DFT results

Task: estimate the r²SCAN result for an O atom (bonded to 1 In and 2 Ga; 3.05 Å from the defect) at an O vacancy (charge +2; the missing O was bonded to 1 In, 1 Ga and 2 Zn; nearest metals Ga at 2.0 Å, Zn at 2.1 Å, Zn at 2.2 Å, In at 2.4 Å and Ga at 3.5 Å) in amorphous InGaZnO4 (a-InGaZnO4) (remark: not checked against measurements; a learned potential made the glass; without the cell's charged background, about 0.2 eV higher per unit of positive charge; with the core hole its sign may differ).
Answer: initial-state chemical shift of the O 1s binding energy from its mean in the defect-free film 0.28 eV and initial-state ΔBE(O 1s) vs. the same atom without the defect 0.27 eV